First-principles data

According to r2SCAN, without spin-orbit coupling, at 300 K, ZnBeS2 (space group Pmn21) has a DOS effective mass of electrons mde of 0.45 m_0 and a hole density-of-states effective mass of 2.03 m_0.
According to r2SCAN+rVV10, In4Na2K3I9 (space group #71) has a theoretical band gap Eg of 1.81 eV.
At the r2SCAN+rVV10 level, Pt7Te (space group #225) shows a K0 of 242 GPa.
At the r2SCAN+rVV10 level, Hf8CsN10 (space group #11) shows an E_f of -1.84 eV atom⁻¹.